wurtzite ZnO (P63mc), Cu on Zn's site, charge +1, 2 unpaired electrons, no free-carrier scattering, 1e20 defects/cm³ by r²SCAN + T-matrix and Boltzmann transport (remark: this method missed its lab check on dopants that give free carriers; leaves out scattering by the defect's spin or reorientation; the change in the bonds probably reaches beyond the atoms calculated; the longest shear waves are probably too slow; sensitive to a small gap between the defect's levels) => mean phonon-defect scattering rate from the mass change alone (0.5 THz) 9.7e-06 ns⁻¹, mean phonon-defect scattering rate from the mass change alone (1 THz) 0.00015 ns⁻¹
3C-silicon carbide (F-43m), cobalt replacing carbon (Co(C)), off-site Co (Co_i-vacancy-like), q = +2, spin moment 1 μB per defect, n_def = 1×10²⁰ cm⁻³, carrier scattering not included by PBEsol (partly with r²SCAN force constants) + T-matrix and Boltzmann transport (remark: the same calculation in r2SCAN missed its lab check on dopants that give free carriers; leaves out scattering by the defect's spin or reorientation; from a small supercell, whose images affect the defect strongly; the force constants are rough; sensitive to a small gap between the defect's levels) => mean phonon-defect scattering rate from the mass change alone (2 THz) 0.24 ns⁻¹, mean phonon-defect scattering rate from the mass change alone (3 THz) 1.5 ns⁻¹, mean phonon-defect scattering rate from the mass change alone (4 THz) 6.9 ns⁻¹, mean phonon-defect scattering rate from the mass change alone (6 THz) 100 ns⁻¹, mean phonon-defect scattering rate from the mass change alone (8 THz) 95 ns⁻¹, mean phonon-defect scattering rate from the mass change alone (12 THz) 52 ns⁻¹
wurtzite aluminum nitride (P6₃mc), ruthenium replacing aluminum (Ru(Al)), charge state -2, 3 unpaired electrons, free-carrier scattering neglected, defect concentration 1 × 10²⁰ cm⁻³ by PBEsol (partly with r²SCAN force constants) + T-matrix and Boltzmann transport (remark: the same calculation in r2SCAN missed its lab check on dopants that give free carriers; leaves out scattering by the defect's spin or reorientation) => mean phonon-defect scattering rate from the mass change alone (2 THz) 1.4 ns⁻¹, mean phonon-defect scattering rate from the mass change alone (3 THz) 12 ns⁻¹, mean phonon-defect scattering rate from the mass change alone (4 THz) 91 ns⁻¹, mean phonon-defect scattering rate from the mass change alone (6 THz) 130 ns⁻¹, mean phonon-defect scattering rate from the mass change alone (8 THz) 64 ns⁻¹, mean phonon-defect scattering rate from the mass change alone (12 THz) 61 ns⁻¹
sphalerite zinc telluride, hydrogen replacing tellurium (H(Te)), q = +1, H relaxed off-site to a vacancy–interstitial-like geometry, no electron–phonon scattering, defect density 1e20 cm⁻³ by HSE06 (partly with r²SCAN force constants) + T-matrix and Boltzmann transport (remark: the same calculation in r2SCAN missed its lab check on dopants that give free carriers) => mean phonon-defect scattering rate from the mass change alone (0.5 THz) 0.083 ns⁻¹, mean phonon-defect scattering rate from the mass change alone (1 THz) 1.4 ns⁻¹, mean phonon-defect scattering rate from the mass change alone (1.5 THz) 9.3 ns⁻¹, mean phonon-defect scattering rate from the mass change alone (2 THz) 36 ns⁻¹
ZnInGaO4 (R3m), Ta on Zn's site, ordered model, charge +3, no free-carrier scattering, 1e20 defects/cm³ by PBEsol (partly with r²SCAN force constants) + T-matrix and Boltzmann transport (remark: the same calculation in r2SCAN missed its lab check on dopants that give free carriers; the real, disordered material conducts heat much less well) => mean phonon-defect scattering rate from the mass change alone (1.5 THz) 4.1 ns⁻¹
alpha-alumina (R-3c), sulfur replacing oxygen (S(O)), q = +4, S relaxed off-site to a vacancy–interstitial-like geometry, no electron–phonon scattering, defect density 1e20 cm⁻³ by PBEsol (partly with r²SCAN force constants) + T-matrix and Boltzmann transport (remark: the same calculation in r2SCAN missed its lab check on dopants that give free carriers) => mean phonon-defect scattering rate from the mass change alone (2 THz) 0.029 ns⁻¹, mean phonon-defect scattering rate from the mass change alone (3 THz) 0.16 ns⁻¹, mean phonon-defect scattering rate from the mass change alone (4 THz) 0.57 ns⁻¹, mean phonon-defect scattering rate from the mass change alone (6 THz) 5.0 ns⁻¹, mean phonon-defect scattering rate from the mass change alone (8 THz) 16 ns⁻¹, mean phonon-defect scattering rate from the mass change alone (12 THz) 27 ns⁻¹